crystal	functional	log10 k_fwd (s⁻¹) at 200 °C	log10 k_fwd (s⁻¹) at 300 °C	log10 k_fwd (s⁻¹) at 400 °C	base-10 logarithm of the per-site reverse rate constant in s⁻¹ at 300 °C and unit coverages
CHC(C)C(CH₃)CO* → CCC(CH₃)CO* + CH* on Ru(101̄5)	harmonic transition-state theory on RPBE//rev-vdW-DF2	-3.1	-0.4	1.5	-1.3